When SrZn2Bi2 (space group P-3m1) is calculated with r2SCAN+rVV10, the worst-axis resistivity scaling figure of merit ρ_0 × λ is 353 ×10⁻¹⁶ Ω m².
When tungsten(VI) fluoride (space group Pnma) is calculated with r2SCAN+rVV10, the C11 is 32.2 GPa, the C12 is 5.8 GPa, the C13 is 6.6 GPa, the C22 is 32.6 GPa, the C23 is 7.6 GPa and the C33 is 31.2 GPa.
When Ge2SiAs3 (space group C2/m) is calculated with r2SCAN+rVV10, the volume is 23.4 A^3/atom.
We ran r2SCAN on Mg2TiTaN4 (space group P2/m) and found that its average Bader volume of Mg is 4.6 Å^3, its average Bader volume of Ti is 7.6 Å^3, its average Bader volume of Ta is 9.8 Å^3 and its average Bader volume of N is 13.6 Å^3.
When Sr2AuIn5 (space group Cmcm) is calculated with r2SCAN, the Re ε_r at 633 nm wavelength is -6.3 and the absorptive part ε_2 of the complex permittivity for 633 nm light is 24.
When TlPbCoCl5 (space group C2/c) is calculated with r2SCAN+U+rVV10, the m_e* is 26.00 m_0.
We ran r2SCAN on Cr2NiIr (space group Pmm2) and found that its shortest Cr–Ni bond length is 2.58 angstrom and its shortest Cr–Ir bond length is 2.60 angstrom.
We ran r2SCAN on Sc4Sb3As (space group Cmmm) and found that its electron occupation of the 3d subshell per scandium atom is 1.8, its band center ε_3d − E_F of occupied Sc states is -2.27 eV, its electron occupation of the 5s subshell per antimony atom is 1.6, its band center ε_5s − E_F of occupied Sb states is -9.36 eV, its electron occupation of the 5p subshell per antimony atom is 4.0 and its band center ε_5p − E_F of occupied Sb states is -2.49 eV.
We ran r2SCAN on Ru2GeP (space group P21/c) and found that its average Bader volume of Ru is 14.7 Å^3, its average Bader volume of Ge is 13.5 Å^3 and its average Bader volume of P is 13.0 Å^3.
We ran r2SCAN on HfOsP (space group P-62m) and found that its plasma frequency is 3.21 eV, its RMS Fermi velocity is 2.92 ×10⁵ m/s, its bulk resistivity × electron mean free path is 16.0 ×10⁻¹⁶ Ω m², its minimum plasma energy ħω_p is 2.18 eV, its ω_p,max is 4.62 eV and its best-axis ρλ is 8.15 ×10⁻¹⁶ Ω m².
We ran r2SCAN on RaNiIO6 (space group P312) and found that its magnitude of the O quadrupole coupling constant is 8.54 MHz and its highest-frequency O NQR line is 2.51 MHz.
When Sr3In8 (space group Immm) is calculated with r2SCAN, the color coordinate L* is 79, the a* (CIELAB colour) is 1, the colour coordinate b* is 0.00 and the chroma C* is 1.
When Zn3Fe4Mo6O24 (space group P-1) is calculated with r2SCAN+U, the C44 is 24.4 GPa, the C55 is 22.9 GPa, the C66 is 23.9 GPa, the C14 is -1.2 GPa, the C15 is -16.3 GPa and the C16 is 1.0 GPa.
When Rb2CuNiCl6 (space group I4/mmm) is calculated with r2SCAN+U, the in-plane (ab) hole effective mass is 0.64 m_0.
We ran r2SCAN on Ba2Zn5Ge3 (space group Ibam) and found that its average Bader volume of Ba is 25.6 Å^3, its average Bader volume of Zn is 18.0 Å^3 and its average Bader volume of Ge is 24.8 Å^3.
When C7H6F2 (space group P2_1/c) is calculated with HSE06, the computed band-gap energy is 5.31 eV.
When YPSe2S2 (space group P-1) is calculated with r2SCAN+rVV10, the electron effective mass at 15° from [110] is 0.68 m_0, the electron effective mass at 18° from [1−1−1] is 0.89 m_0 and the electron effective mass m_e* at 23° from c is 2.4 m_0.
When La4SbAsSe2 (space group P2/m) is calculated with r2SCAN+rVV10, the R(450 nm) is 28 %, the R(550 nm) is 29 %, the R(633 nm) is 24 % and the R(650 nm) is 23 %.
We ran r2SCAN+U on double perovskite Ba2MnMoO6 (space group Fm-3m) and found that its bulk modulus is 133 GPa.
We ran r2SCAN+rVV10 on KMgAuSe2 (space group Cmme) and found that its energy separation ΔE to the next valence band is 0.00 eV.
We ran r2SCAN on Cu2AuGe (space group Pnma) and found that its ε_2^inter(3 eV) is 12 and its ε_2^inter(5 eV) is 6.4.
When Pt5Sb2 (space group Cmcm) is calculated with r2SCAN, the color coordinate L* is 80, the a* (CIELAB colour) is 1, the colour coordinate b* is 3 and the chroma C* is 3.
When Ag5Au4Al2 (space group P2/m) is calculated with r2SCAN, the computed band-gap energy is 0.00 eV.
We ran r2SCAN on Zr3Rh2In3 (space group P-62m) and found that its bulk modulus is 127 GPa.
When NbZn7 (space group Fm-3m) is calculated with r2SCAN, the shortest Nb–Zn bond length is 2.76 angstrom and the nearest-neighbour spacing d(Zn–Zn) is 2.76 angstrom.
When orthorhombic silicon diphosphide (space group Pnma) is calculated with r2SCAN+rVV10 shifted to the HSE06 gap, the computed absorption onset energy minus bandgap is 0.28 eV, the optical absorption edge at 10 μm⁻¹ (direct transitions only) is 3.16 eV, the coefficient of direct absorption for 589 nm light is 0.41 per μm and the maximum theoretical PV efficiency for a 0.5-micrometer-thick absorber (direct absorption only) is 15.5 %.
We ran r2SCAN on Ca2NiPt3Ga4 (space group P-4m2) and found that its EFG tensor eigenvalue V_zz for Ca is 1.42 ×10²¹ V/m², its asymmetry parameter of the electric field gradient at Ca is 0.09, its magnitude of the Ca quadrupole coupling constant is 1.40 MHz, its highest-frequency Ca NQR line is 0.300 MHz, its EFG tensor eigenvalue V_zz for Ni is -1.22 ×10²¹ V/m² and its asymmetry parameter of the electric field gradient at Ni is 0.00.
When Zr6AuIn (space group Pm-3) is calculated with r2SCAN, the bulk modulus is 112 GPa.
When C20H13N3S (space group P-1) is calculated with r2SCAN+rVV10, the shortest C–H bond length is 1.08 angstrom, the shortest C–N bond length is 1.33 angstrom, the nearest-neighbour spacing d(C–C) is 1.36 angstrom and the shortest C–S bond length is 1.73 angstrom.
When Sc3Se3S (space group I4_132) is calculated with r2SCAN (remark: metallic, and in good metals electrons carry most of the heat), the K/μ is 1.44, the longitudinal wave velocity is 5.30 km/s, the S-wave velocity V_S is 3.18 km/s, the Debye-averaged speed of sound is 3.52 km/s, the T_D is 374 K and the minimum lattice thermal conductivity is 0.83 W/mK.
We ran r2SCAN with spin–orbit coupling on SrAgSbS3 (space group P2_1/m) and found that its r2SCAN band gap with spin-orbit coupling is 0.92 eV.
We ran r2SCAN+rVV10 on La8PTe4S3 (space group R-3m) and found that its average Bader volume of La is 23.7 Å^3, its average Bader volume of P is 31.9 Å^3, its average Bader volume of Te is 41.4 Å^3 and its average Bader volume of S is 28.8 Å^3.